{"formula": "CsHO", "sg": "Pnma", "case": "(110) surface, 9.2 Å film", "xc": "LDA", "electron affinity (EA) [eV]": 1.20}